First-principles data

| crystal | space group | system | functional | remark | result |
|---|---|---|---|---|---|
| Fe$_2$Co$_4$ZnSi | P4/nmm, tetragonal | superlattice with 2/2 periodicity | LDA | - | compression modulus 244 GPa |
| CrSCl | - | sheet, two layers, turned 180°, Cl over Cr | rVV10 | doubtful | IP 6.44 eV |
| RhLiZnGa | P$\bar{1}$, triclinic | superlattice with 2/2 periodicity | PBEsol | - | formation energy per atom -0.42 eV atom⁻¹ |
| InCrFBr$_2$ | P4/mmm, tetragonal | - | r2SCAN | - | total magnetic moment per atom 0.80 μ_B/atom |